[r²SCAN] smithsonite (ZnCO3) (space group R-3c): r2SCAN electronic dielectric constant = 3.21
[r²SCAN] Bi2ThO5 (space group C2/m): calculated band gap Eg = 2.42 eV
[r²SCAN] ScAlSi (space group Cmcm): average volume per atom = 17.2 A^3/atom
[a fit to the RPA's screening (on r2SCAN's bands)] Cs2NaGaI6 (space group Fm-3m): screening wave vector = 1.13 Å⁻¹
[r2SCAN+rVV10] SmAuAs2 (space group P4/nmm): E_form = -0.88 eV/atom
[r²SCAN] CsAs2F7 (space group C2): net magnetization = 0.00 μB per atom
[GGA-PBEsol] NaSr2N (space group P-3m1): E_form = -0.47 eV/atom
[r²SCAN] LiIr2Sb (space group I4/mmm): net magnetization = 0.00 μB per atom